First-principles data

Within HISS, In-site Al complexed with added H near the boundary between amorphous Al2O3 and the (001) face of bixbyite In2O3 (6.6 Å into the bixbyite In2O3 from interface 1) (remark: one site in one model; a metastable level in HSE06; involves a charge at which the stack's own anions bond to each other; its depth differs with its charge; the same calculation in HSE06 missed its lab check) is found to have a transition level above valence band of bixbyite In2O3 (+3/+2) of 1.97 eV.
A complex of Ba replacing Hf and Sn replacing Hf in m-HfO2 (charge -1, spin 1/2, about C1 symmetry, nucleus: Sn with 6 O at 1.99 to 2.15 Å, part of the defect, 2.91 Å from the atom with the most spin) was studied in PBEsol on HSE06 geometries (remark: the isotropic part lacks core polarization), where its isotropic ¹¹⁹Sn hyperfine coupling a equals 104 MHz and its axial ¹¹⁹Sn hyperfine coupling b (A∥ = a + 2b) equals 3.43 MHz.
Within r2SCAN+rVV10, polar orthorhombic (Pca21) Hf0.5Zr0.5O2 with Pr on 6.25% of the cation sites and compensating vacancies on 1.56% of the O sites (stress-free, one quasi-random Hf15Zr15Pr2O63 cell) is found to have a density of 8.122 g/cm³ and an effective polar phonon frequency of 297 cm-1.
Within r2SCAN + harmonic transition-state theory, H migration by the interstitial mechanism in WSi2 (I4/mmm) (no tunneling, in the fastest direction, within the (001) plane, under 1 bar of H2, as if the solution stayed dilute and no compound formed) (remark: not checked against measurements) is found to have a log10 of the permeability in atoms/(m s) (100 °C) of -5.3, a log10 of the permeability in atoms/(m s) (400 °C) of 5.7 and a log10 of the permeability in atoms/(m s) (800 °C) of 10.8.
Within HSE06 ΔSCF on r2SCAN+rVV10 geometries, a C atom (in C7H20NSi, which has no bond to the surface; bonded to 3 H and C; 4.3 Å above the adsorbate-free surface's top heavy atom) of reacted SiMe3(NEt2) (turned into C7H20NSi (with H from the slab, with no bond to the surface)) on hydroxyl-covered anatase TiO2(001) with a terminal OH density of 4.7 × 10¹⁴ cm⁻² (coverage 0.78 per nm²) (remark: not checked against measurements; the real surface's full reconstruction is left out; other products may be lower) is found to have a core-level C 1s binding-energy shift (relative to C bonded to 3 H and C in gaseous SiMe3(NEt2)) of 1.51 eV.
An O atom (bonded to 4 In; 2.61 Å from the defect) at an O vacancy (charge +2; the missing O was bonded to 3 In; nearest metals In at 2.3 Å, In at 2.5 Å, In at 2.8 Å, In at 3.2 Å and In at 3.2 Å) in amorphous In-Zn oxide (In:Zn = 5:1) was studied in r²SCAN (remark: not checked against measurements; a learned potential made the glass; without the cell's charged background, about 0.2 eV higher per unit of positive charge; with the core hole its sign may differ), where its initial-state O 1s binding-energy shift (relative to its element's mean in the defect-free film) equals 0.34 eV and its initial-state O 1s binding-energy shift (relative to the same atom without the defect) equals 0.27 eV.
Within HSE, a complex of Ga replacing Mg and interstitial H in MgO (in its lowest form at each charge) (remark: the pair may not be bound; not checked against measurements) is found to have a change in formation energy at a hydrostatic volume change of -1.5% (charge +2, Fermi level at the valence band top) of 89 meV, a change in formation energy at a hydrostatic volume change of +1.5% (charge +2, Fermi level at the valence band top) of -86 meV, a change in formation energy at -2% biaxial strain in the (001) plane in the most favourable orientation (charge +2, Fermi level at the valence band top) of 242 meV, a change in formation energy at +2% biaxial strain in the (001) plane in the most favourable orientation (charge +2, Fermi level at the valence band top) of -123 meV, a change in formation energy at -1% strain under uniaxial stress along [110] in the most favourable orientation (charge +2, Fermi level at the valence band top) of 82 meV and a change in formation energy at +1% strain under uniaxial stress along [110] in the most favourable orientation (charge +2, Fermi level at the valence band top) of 29 meV.
Al(CH3)2* → Al(CH3)* + CH3* on Co(0001) was studied in optB88-vdW//rev-vdW-DF2 (remark: the same calculation in rev-vdW-DF2 missed its lab check), where its activation barrier from the adsorbed reactant equals 0.06 eV.
Within LDA, monoclinic P21/c HfO2 with 12.5% cation-site Gd doping and 3.12% of O sites vacant for charge compensation (clamped to the polar phase's (111) plane at +2% biaxial strain, in its own lowest orientation, one quasi-random Hf28Gd4O62 cell) (remark: not checked against measurements) is found to have an energy relative to the polar Pca21 film of 11.8 meV per formula unit.
the reaction MoOF4* → MoOF3* + F* on Mo(110) precovered with 3.6 C2H5 per nm² (1.12 nm² cell) was studied in harmonic transition-state theory on optB88-vdW//rev-vdW-DF2 (remark: the same calculation in rev-vdW-DF2 missed its lab check on clean surfaces' barriers; the layer rearranges into a higher form than its reference, and a lower one may exist; it may split as it lands; the barrier may be too high, as the path starts above the reactants' lowest state; may be too fast, as any rise to the separated fragments isn't counted), where its log10 of the forward rate constant in s⁻¹ (200 °C) equals 7.8, its log10 of the forward rate constant in s⁻¹ (300 °C) equals 8.8 and its log10 of the forward rate constant in s⁻¹ (400 °C) equals 9.5.
Within r2SCAN+rVV10, a C atom (in C2H5; bonded to 2 H and C, and to 2 W of the surface) of the adsorbed product of the step ZnEt2 → ZnEt* + Et* on W(110)-(2×1) with 0.5 ML of O in threefold hollow sites (coverage 0.88 per nm²) (remark: the product may have lower forms) is found to have a shortest bond length C-H of 1.10 Å, a longest bond length C-H of 1.11 Å, a bond length C-C of 1.54 Å, a shortest bond length C-W (to the surface) of 2.26 Å, a longest bond length C-W (to the surface) of 2.51 Å and a height above the adsorbate-free surface's top heavy atom of 0.9 Å.
TaF5* → TaF4* + F* on Si-terminated TaSi2(10-12) with 15.7 Si/nm² preadsorbed (1.53 nm² cell) was studied in rev-vdW-DF2 (remark: this method missed its lab check on clean surfaces' barriers; the surface itself rearranges; the layer rearranges into a lower form than its reference; the layer has a lower arrangement that the search missed; the layer is metastable), where its reverse activation barrier from the separately adsorbed products equals 0.20 eV.